| Crystal | Space group | Case | Theory | Result |
|---|---|---|---|---|
| 1T-ferrous chloride | P-3m1, trigonal | (0001) plane strained biaxially by -3%, remaining dimensions unchanged | rev-vdW-DF2 | average nearest-neighbour interatomic distance 2.424 Å; distance from chlorine to the closest atom in its first coordination shell 2.424 Å; distance from chlorine to the furthest atom in its first coordination sphere 2.424 Å |
| tetragonal AlGaP$_2$ | P-4m2, tetragonal | (001) plane strained biaxially by +1.5%, remaining dimensions unchanged | PBE | average nearest-neighbour interatomic distance 2.406 Å; distance from gallium to the closest atom in its first coordination shell 2.409 Å; distance from gallium to the furthest atom in its first coordination sphere 2.413 Å |
| trigonal InGaNBi | P3m1, trigonal | sheared by +1.12% between the [11-20] and [1-100] axes | rev-vdW-DF2 | average nearest-neighbour interatomic distance 2.247 Å; distance from gallium to the closest atom in its first coordination shell 1.928 Å; distance from gallium to the furthest atom in its first coordination sphere 1.928 Å |
| tungsten ditelluride | - | 2D form, +1% in-plane biaxial strain | PBEsol | average nearest-neighbour interatomic distance 2.738 Å; z$_{max}$ − z$_{min}$ of the atomic positions 4.142 Å; distance from tungsten to the closest atom in its first coordination shell 2.698 Å; distance from tungsten to the furthest atom in its first coordination sphere 2.847 Å |
| TaNbC2 | P-6m2 | +3% shear strain between [11-20] and [1-100] | PBEsol | average nearest-neighbour interatomic distance 2.246 Å; distance from carbon to the closest atom in its first coordination shell 2.244 Å; distance from carbon to the furthest atom in its first coordination sphere 2.269 Å |
| trigonal GeSiCSn | P3m1, trigonal | ε = +3.6% along [0001], all other strain components zero | PBEsol | average nearest-neighbour interatomic distance 2.122 Å; distance from tin to the closest atom in its first coordination shell 2.270 Å; distance from tin to the furthest atom in its first coordination sphere 2.270 Å |
| hexagonal zirconium nitride | P6$_3$/mmc, hexagonal | ε = +1% along [0001], all other strain components zero | r²SCAN | average nearest-neighbour interatomic distance 2.303 Å; distance from nitrogen to the closest atom in its first coordination shell 2.303 Å; distance from nitrogen to the furthest atom in its first coordination sphere 2.303 Å |
| Ga$_3$Hg$_3$Se$_2$STe$_3$ | - | 2D form | PBEsol | average nearest-neighbour interatomic distance 2.545 Å; z$_{max}$ − z$_{min}$ of the atomic positions 5.817 Å; a 6.287 Å; ⟨d$_{NN}$⟩ (Hg site, 4-fold coordination) 2.849 Å |
| orthorhombic Ni$_5$PtFe$_2$ | Pmmm, orthorhombic | (001) plane strained biaxially by -3%, remaining dimensions unchanged | PBE | average nearest-neighbour interatomic distance 2.466 Å; distance from nickel to the closest atom in its first coordination shell 2.457 Å; distance from nickel to the furthest atom in its first coordination sphere 2.574 Å |
| monoclinic NbTaLu$_2$O$_8$ | P2, monoclinic | ε = -2.25% along [100], all other strain components zero | PBE | average nearest-neighbour interatomic distance 1.968 Å; distance from lutetium to the closest atom in its first coordination shell 2.250 Å; distance from lutetium to the furthest atom in its first coordination sphere 2.517 Å |
| GaSbTe3 | - | sheet | PBEsol | average nearest-neighbour interatomic distance 2.845 Å; z$_{max}$ − z$_{min}$ of the atomic positions 7.208 Å; a 4.033 Å; unit cell dimension b 7.104 Å; ⟨d$_{NN}$⟩ (Ga site, 6-fold coordination) 2.877 Å |
| orthorhombic Zr$_2$LaKO$_6$ | Amm2, orthorhombic | at the lattice parameters of KLaTi$_2$O$_6$ | PBEsol | average nearest-neighbour interatomic distance 2.069 Å; ⟨d$_{NN}$⟩ (Zr site, 6-fold coordination) 1.974 Å |
| orthorhombic Al$_4$Sb$_3$As | Amm2, orthorhombic | (001) plane strained biaxially by +1.6%, remaining dimensions unchanged | PBE | average nearest-neighbour interatomic distance 2.626 Å; distance from aluminum to the closest atom in its first coordination shell 2.563 Å; distance from aluminum to the furthest atom in its first coordination sphere 2.738 Å |
| 8H-zinc sulfide | P6$_3$mc, hexagonal | ε = +2% along [0001], all other strain components zero | r²SCAN | average nearest-neighbour interatomic distance 2.345 Å; distance from zinc to the closest atom in its first coordination shell 2.345 Å; distance from zinc to the furthest atom in its first coordination sphere 2.363 Å |
| cubic double perovskite TaBiBa$_2$O$_6$ | - | ε = +2% along [001], all other strain components zero | PBE | average nearest-neighbour interatomic distance 2.255 Å; distance from oxygen to the closest atom in its first coordination shell 2.003 Å; distance from oxygen to the furthest atom in its first coordination sphere 2.028 Å |
| orthorhombic PdPtCoMn | Pmm2, orthorhombic | ε = -1.5% along [100], all other strain components zero | PBE | average nearest-neighbour interatomic distance 2.660 Å; distance from manganese to the closest atom in its first coordination shell 2.681 Å; distance from manganese to the furthest atom in its first coordination sphere 2.784 Å |
| trigonal Mo$_3$WSe$_2$Te$_6$ | P3m1, trigonal | ε = +3% along [1-100], all other strain components zero | rev-vdW-DF2 | average nearest-neighbour interatomic distance 2.678 Å; distance from tellurium to the closest atom in its first coordination shell 2.724 Å; distance from tellurium to the furthest atom in its first coordination sphere 2.754 Å |
| rhombohedral TiSi$_3$O$_8$ | R-3m, rhombohedral | (11-20) plane strained biaxially by -2.25%, remaining dimensions unchanged | PBEsol | average nearest-neighbour interatomic distance 1.634 Å; distance from silicon to the closest atom in its first coordination shell 1.614 Å; distance from silicon to the furthest atom in its first coordination sphere 1.630 Å |
| cadmium iodide | - | 2D form | r²SCAN | average nearest-neighbour interatomic distance 3.013 Å; z$_{max}$ − z$_{min}$ of the atomic positions 3.438 Å; a 4.287 Å; ⟨d$_{NN}$⟩ (Cd site, 6-fold coordination) 3.013 Å |
| Ca2SrTi3O9 | Amm2 | -4.5% uniaxial strain along [100], other dimensions held | PBEsol | average nearest-neighbour interatomic distance 1.964 Å; distance from calcium to the closest atom in its first coordination shell 2.392 Å; distance from calcium to the furthest atom in its first coordination sphere 2.852 Å |
| ice VIII (water) | - | (001) plane strained biaxially by +1%, remaining dimensions unchanged | PBE+D3(BJ) | average nearest-neighbour interatomic distance 0.990 Å |
| monoclinic Si$_5$C$_7$ | Cm, monoclinic | (010) plane strained biaxially by +1%, remaining dimensions unchanged | r²SCAN | average nearest-neighbour interatomic distance 1.713 Å; distance from silicon to the closest atom in its first coordination shell 1.785 Å; distance from silicon to the furthest atom in its first coordination sphere 2.769 Å |
| tetragonal Hg$_2$GeSe$_4$ | I-4, tetragonal | at the lattice parameters of Hg$_2$SnSe$_4$ | LDA | average nearest-neighbour interatomic distance 2.470 Å; ⟨d$_{NN}$⟩ (Ge site, 4-fold coordination) 2.390 Å |
| HfHgGa | P-6m2 | on the lattice of HfAuGa | PBE | average nearest-neighbour interatomic distance 2.734 Å; ⟨d$_{NN}$⟩ (Hg site, 3-fold coordination) 2.587 Å |